First-principles data

HSE06 on r2SCAN geometries gives aluminum-doped Si₃Ge (P-4m2) containing 7.5×10²⁰ cm⁻³ of substitutional Al_Si (2.08% of that sublattice) (ordered alloy, periodic array of neutral dopants, site beside 2 Si and 2 Ge, at the undoped r2SCAN lattice, site symmetry mm2, no spin-orbit coupling) (remark: not checked against measurements; another form is close in energy, and other methods may prefer it) an energy of the conduction valley at 0.33 of the way from Γ to Z relative to the band edge (undoped host) of 0.179 eV and a change on doping in the energy of the conduction valley at 0.33 of the way from Γ to Z relative to the band edge of 0.001 eV. TASK on r2SCAN geometries gives Si3Ge (P-4m2) with Te on 2.08% of the Si sites (7.5×10²⁰ cm⁻³) (ordered alloy, periodic array of neutral dopants, site beside 2 Si and 2 Ge, at the undoped r2SCAN lattice, site symmetry mm2, no spin-orbit coupling) (remark: not checked against measurements; another form is close in energy, and other methods may prefer it) an energy of the conduction valley at 0.33 of the way from Γ to Z relative to the band edge (undoped host) of 0.254 eV and a change on doping in the energy of the conduction valley at 0.33 of the way from Γ to Z relative to the band edge of -0.110 eV.